According to PBEsol on r2SCAN geometries, C on N's site (in the electrode's outer plane; nearest its centre are C at 0.0 Å, Ti at 2.1 Å and Ti at 2.1 Å) in a stack of monoclinic HfO2(010) between TiN(001) electrodes with 3.7 more O per nm² (remark: atoms' shifts narrowly missed their lab check; one small model of the interface) has an initial-state N 1s binding-energy shift caused by the defect (one atom 3.1 Å from the defect's centre) of -0.05 eV and an initial-state O 1s binding-energy shift caused by the defect (one atom 3.1 Å from the defect's centre) of -0.06 eV.